Computed values

| formula | symmetry | theory | result |
|---|---|---|---|
| tetragonal YAg2 | I4/mmm | PBE+SOC | calculated bandgap 0.00 eV |
| hexagonal HfVN2 | P-6m2 | DFT-LDA | near-Fermi-level density of states (DOS, window half-width ≈ 0.2 eV) 0.594 states/eV per atom; Fermi-surface average of vF 3.923 10⁵ m/s |